DFT results

## CoAsS in Pmn2_1, (110) slab, nonmagnetic calculation
r²SCAN results
valence band maximum below the vacuum level: 5.16 eV